Compound, Symmetry, System, Functional, Remark, Result
AlPS3Se, P1, "Co_Al defect, 1 out of 6", PBEsol, -, net magnetic moment of the simulation cell (spin only) 4 Bohr magnetons; largest on-site spin moment 2.159 Bohr magnetons
Sr2CuInO3S, P4/nmm, "K_Sr defect (4-fold site), 1 out of 8", DD-r2SCANH, doubtful, net magnetic moment of the simulation cell (spin only) 0.000 Bohr magnetons; largest on-site spin moment 0.000 Bohr magnetons
hexagonal WSi2, P6222, "Er substituting for W, 1 in 9", mBEEF, doubtful, net magnetic moment of the simulation cell (spin only) 2.732 Bohr magnetons; largest on-site spin moment 2.574 Bohr magnetons
CaNi8, I4/mmm, "neutral N_i defect, 27 atoms/cell", HSE06, -, net magnetic moment of the simulation cell (spin only) 16.7 Bohr magnetons; largest on-site spin moment 0.936 Bohr magnetons
thortveitite-type Sc2Si2O7, -, "Re_Sc defect, 1 out of 8", r2SCAN+rVV10, -, net magnetic moment of the simulation cell (spin only) 2 Bohr magnetons; largest on-site spin moment 1.253 Bohr magnetons
CaF2, Fm-3m, "Te_Ca defect, 1 out of 8", PBEsol, -, net magnetic moment of the simulation cell (spin only) 2 Bohr magnetons; largest on-site spin moment 0.622 Bohr magnetons
Na2YScSe4, P2/m, "neutral V_Y defect, 32 atoms/cell", AM05, "doubtful: the moment doesn't fit the electron count, so bands are partly filled on this k-mesh", net magnetic moment of the simulation cell (spin only) 1.997 Bohr magnetons; largest on-site spin moment 0.203 Bohr magnetons
SnGe2SiO8, P2/m, "neutral V_Ge defect, 48 atoms/cell", r2SCAN+rVV10, -, net magnetic moment of the simulation cell (spin only) 4 Bohr magnetons; largest on-site spin moment 0.672 Bohr magnetons
orthorhombic Ba2SiO4, Pnma, "Sb substituting for Si, 1 in 4", LDA, -, net magnetic moment of the simulation cell (spin only) 1 Bohr magnetons; largest on-site spin moment 0.159 Bohr magnetons
Ba3ZrFe2O9, P-3m1, "S_O defect (next to 2 Fe), 11.1% S-doped", LDA+U, "doubtful: the moment doesn't fit the electron count, so bands are partly filled on this k-mesh", net magnetic moment of the simulation cell (spin only) 8.797 Bohr magnetons; largest on-site spin moment 3.975 Bohr magnetons
cubic LiI, -, "Se_I defect, 1 out of 27", AM05, -, net magnetic moment of the simulation cell (spin only) 0.998 Bohr magnetons; largest on-site spin moment 0.287 Bohr magnetons
HfSi2C3, P3m1, "Ta_Si defect (site 3 of 4), 1 out of 16", r2SCAN, -, net magnetic moment of the simulation cell (spin only) 1 Bohr magnetons
MgFe2O4, P2/m, "Sn_Fe defect, 1 out of 8", PBEsol, "doubtful: the moment doesn't fit the electron count, so bands are partly filled on this k-mesh", net magnetic moment of the simulation cell (spin only) 4.202 Bohr magnetons; largest on-site spin moment 3.315 Bohr magnetons
CsAcS2, R3m, "neutral Ac-on-Cs antisite, 28-atom cell", r2SCAN, "doubtful: the moment doesn't fit the electron count, so bands are partly filled on this k-mesh", net magnetic moment of the simulation cell (spin only) 1.25 Bohr magnetons; largest on-site spin moment 0.283 Bohr magnetons
ZnGa2O4, I41/amd, "Mo substituting for Zn, 1 in 4", PBEsol, "doubtful: the moment doesn't fit the electron count, so bands are partly filled on this k-mesh", net magnetic moment of the simulation cell (spin only) 3.387 Bohr magnetons; largest on-site spin moment 2.560 Bohr magnetons
MgLa3AlS7, P63, "As substituting for S (site 3 of 3), 1 in 14", LDA, -, net magnetic moment of the simulation cell (spin only) 0.999 Bohr magnetons; largest on-site spin moment 0.632 Bohr magnetons
HgCoC4N4Se4, P1, "O_N defect, 1 out of 8", r2SCAN, -, net magnetic moment of the simulation cell (spin only) 5 Bohr magnetons; largest on-site spin moment 2.469 Bohr magnetons
Al2Se5, C2/m, "neutral V_Al defect, 42 atoms/cell", optB88-vdW, "doubtful: the moment doesn't fit the electron count, so bands are partly filled on this k-mesh", net magnetic moment of the simulation cell (spin only) 0.751 Bohr magnetons; largest on-site spin moment 0.074 Bohr magnetons
Li2AgMnCl6, P1, "neutral Ag-on-Li antisite (site 2 of 2), 30-atom cell", PBEsol, -, net magnetic moment of the simulation cell (spin only) 12 Bohr magnetons; largest on-site spin moment 3.635 Bohr magnetons
InGa3Al3As7, R3m, "neutral As_Al defect (site 3 of 3), 42 atoms/cell", r2SCAN+D3(BJ), -, net magnetic moment of the simulation cell (spin only) 0.000 Bohr magnetons; largest on-site spin moment 0.000 Bohr magnetons
Cs6Tl3Ti3Br16Cl2, Cm, mid pair, PBEsol, -, net magnetic moment of the simulation cell (spin only) 3 Bohr magnetons; largest on-site spin moment 0.878 Bohr magnetons; pair interaction energy E_int (negative values indicate attraction) 0.015 eV
ilmenite-type ZnSnO3, R-3, "Ag_Sn defect, 1 out of 8", r2SCAN, -, net magnetic moment of the simulation cell (spin only) 1 Bohr magnetons; largest on-site spin moment 0.375 Bohr magnetons
AgSe2O5, P-1, "neutral V_O defect (site 5 of 5), 32 atoms/cell", r2SCAN+D3(BJ), -, net magnetic moment of the simulation cell (spin only) 0.000 Bohr magnetons; largest on-site spin moment 0.289 Bohr magnetons
Cs2PtH4, P42/mnm, "neutral Cs vacancy, 28-atom cell", mBJ, -, net magnetic moment of the simulation cell (spin only) 1 Bohr magnetons; largest on-site spin moment 0.215 Bohr magnetons
Ti5Te4, I4/m, "Co_Ti defect (12-fold site), 20% Co-doped", HSE06, -, net magnetic moment of the simulation cell (spin only) 2.66 Bohr magnetons; largest on-site spin moment 1.975 Bohr magnetons
wolframite-type ScNbO4, -, "Y_Nb defect, 1 out of 4", LDA, -, net magnetic moment of the simulation cell (spin only) 2 Bohr magnetons; largest on-site spin moment 0.181 Bohr magnetons
monoclinic Ag2CO3, -, "Ni_Ag defect, 1 out of 12", r2SCAN, -, net magnetic moment of the simulation cell (spin only) 1 Bohr magnetons; largest on-site spin moment 0.949 Bohr magnetons
TiSn3SSe7, P3m1, "P_Se defect (site 4 of 7), 1 out of 28", r2SCAN, "doubtful: the moment doesn't fit the electron count, so bands are partly filled on this k-mesh", net magnetic moment of the simulation cell (spin only) 0.778 Bohr magnetons; largest on-site spin moment 0.163 Bohr magnetons
CoZnO2, Pc, "neutral Zn_Co defect, 32 atoms/cell", HSEsol, -, net magnetic moment of the simulation cell (spin only) 3 Bohr magnetons; largest on-site spin moment 2.452 Bohr magnetons
double perovskite Sr2AlTaO6, -, "Ir_Ta defect, 1 out of 4", PBEsol, -, net magnetic moment of the simulation cell (spin only) 1.999 Bohr magnetons; largest on-site spin moment 1.037 Bohr magnetons
scheelite-type BaWO4, I4_1/a, "Cu_W defect, 12.5% Cu-doped", PBEsol, -, net magnetic moment of the simulation cell (spin only) 5 Bohr magnetons; largest on-site spin moment 1.139 Bohr magnetons
Cu2CoCrO4, C2/m, "Cl_O defect (next to 3 Co and 1 Cu), 1 out of 16", HSE06, doubtful, net magnetic moment of the simulation cell (spin only) 1 Bohr magnetons